Calculated properties

According to r2SCAN, CaTaNbO4 (Pma2) has a mean atomic volume of 12.5 Å^3/atom. According to r2SCAN, Lu3O4F (C2/m) has an enthalpy of formation of -3.91 eV per atom. At the r2SCAN level, AlGeBO5 (No. 58) (temperature: 300) shows a c-axis κ_lat at 300 K from first-principles Boltzmann transport (r²SCAN) of 23.11 W/m·K. At the r2SCAN level, Na2Al4O7 (No. 147) shows a calculated E_g (direct) of 4.74 eV. According to r2SCAN+rVV10, AgIn (No. 221) has an enthalpy of formation of 0.05 eV per atom. At the r2SCAN level, Ba6SrYb2Al6O18 (Pnnm) shows a K_0 of 100 GPa. At the r2SCAN+rVV10 level, AsS2 (No. 4) shows a K_0 of 18 GPa. According to r2SCAN+rVV10, Bi2Hg4TaF12 (P1) has a K_0 of 25 GPa. According to r2SCAN, static, by perturbation theory, NbOI2 (niobium oxide diiodide) (No. 5) has a max. static d_eff (all polarizations parallel) of 40.21 pm/V and a static powder d_eff of 17.40 pm/V. At the r2SCAN+U level, Hg2Ni3TeO8 (No. 166) (remark: without scattering by spins) shows a BTE-calculated LTC along the a axis at 300 K using r2SCAN+U of 2.48 W/m·K, a b-axis lattice thermal conductivity κ_l at T = 300 K from Boltzmann transport theory at the r²SCAN+U level of 2.48 W/m·K, a κ_ph ∥ c (300 K, BTE, r2SCAN with Hubbard U) of 2.47 W/m·K, a maximum directional κ_L at 300 K from the r2SCAN+U phonon Boltzmann transport equation of 2.48 W/m·K and an average lattice thermal conductivity of the isotopically pure crystal at 300 K (BTE, r2SCAN+U) of 2.50 W/m·K. According to r2SCAN, the (001) surface of Hf2Ni (No. 140) (NM calculation) has a surface energy per unit area of 2.18 J m-2. According to strained cells' levels (r2SCAN, without spin-orbit coupling), In3AsSe6 (No. 2) has a deformation potential Ξ of the conduction band of 1.1 eV. At the r2SCAN level, CsSrAsO3 (P21/c) shows a calculated energy band gap of 4.01 eV. According to HSE06, spinel CaY2S4 has a calculated E_g (direct) of 3.53 eV. At the r2SCAN+D4 level, HfO(SeO3) (No. 62) (remark: without LO-TO splitting) shows a highest optical phonon frequency at Γ of 974 1/cm. At the r2SCAN+D4 level, RaHg2Te3 (No. 63) shows a mean atomic volume of 34.7 Å^3/atom.